Simulation summary

Q: What does r2SCAN+U give for V$_2$W$_3$O$_{14}$ (P2$_1$/m)?
A: The heat of formation is -2.22 eV per atom.

Task: estimate the r2SCAN+rVV10 result for K3BaCoHf4O12 (P3m1).
Answer: heat of formation -3.02 eV per atom

Task: estimate the HSE06 result for LiTaIrAl (F$\bar{4}$3m).
Answer: heat of formation -0.83 eV per atom

Task: estimate the r2SCAN+rVV10 result for Bi2InK2Rb (Ibam, no. 72).
Answer: heat of formation -0.47 eV per atom

Q: What does r2SCAN give for MgAl (Pmma)?
A: The heat of formation is 0.02 eV per atom.

Task: estimate the r2SCAN+rVV10 result for silver gallium telluride (AgGaTe$_2$) (I$\bar{4}$2d).
Answer: heat of formation -0.30 eV per atom
When AgGaTe2 (I-42d) is measured, the formation enthalpy is -140.2 kJ/mol.

Task: estimate the optB86b-vdW result for CsCu$_4$S$_3$ (P4/mmm).
Answer: heat of formation -0.47 eV per atom

Q: What does r2SCAN give for CaMn2Si2 (I4/mmm)?
A: The heat of formation is -0.49 eV per atom.

Q: What does HSE06 give for ZnSi$_7$P$_2$ (P$\bar{4}$m2)?
A: The heat of formation is -0.13 eV per atom.

Q: What does r2SCAN+rVV10 give for W2MoS6 (P3m1)?
A: The heat of formation is -0.94 eV per atom.

Task: estimate the r2SCAN+U result for VF2 (Pnma).
Answer: heat of formation -2.97 eV per atom

Task: estimate the PBEsol result for Ba$_2$MgB$_2$N$_4$ (I$\bar{4}$2d).
Answer: heat of formation -0.99 eV per atom

Q: What does r2SCAN give for Li2MgGa (P-43m)?
A: The heat of formation is -0.26 eV per atom.

Q: What does PBEsol give for Li$_2$HfPt$_3$Be$_{12}$ (Imm2)?
A: The heat of formation is -0.52 eV per atom.

Q: What does r2SCAN give for AgCuSiTe3 (Cc)?
A: The heat of formation is -0.10 eV per atom.

Q: What does r2SCAN give for Nb$_4$Sn (Cmmm)?
A: The heat of formation is -0.12 eV per atom.

Task: estimate the HSE06+D3 result for AgAlGe2P4 (I-42m).
Answer: heat of formation -0.14 eV per atom

Q: What does r2SCAN give for palladium hydride (PdH) (Pbam)?
A: The heat of formation is -0.05 eV per atom.

Q: What does r2SCAN+rVV10 give for mercury(II) bromide (HgBr$_2$) (R$\bar{3}$m)?
A: The heat of formation is -0.52 eV per atom.
Experimentally, HgBr2 (Cmc21) has a formation enthalpy of -169.45 kJ/mol, or -0.58541 eV/atom (298 K).

Q: What does r2SCAN+U give for Ni5Ti3O12 (R-3)?
A: The heat of formation is -2.09 eV per atom.

Task: estimate the r2SCAN result for BiNb$_3$S$_6$ (P6$_3$22).
Answer: heat of formation -1.14 eV per atom

Task: estimate the r2SCAN+rVV10 result for NaAg$_3$Ti$_2$Se$_6$ (P31m).
Answer: heat of formation -0.81 eV per atom

Task: estimate the PBEsol result for Al4LaNaSi4 (P-3m1, no. 164).
Answer: heat of formation -0.20 eV per atom

Q: What does r2SCAN give for kotulskite (palladium monotelluride)?
A: The heat of formation is -0.33 eV per atom.
In the lab, PdTe (P63/mmc) shows a formation enthalpy of -37.7 kJ/mol (kotulskite, 298.15 K).